Simulation summary

r²SCAN predicts that trigonal Cu2Ir (space group No. 164) has a unit cell dimension a of 2.642 Å, a cell length c of 6.307 Å, a crystal density of 13.90 g/cm³, a mean nearest-neighbour (NN) spacing of 2.553 Å and a separation of the closest pair of atoms of 2.508 Å.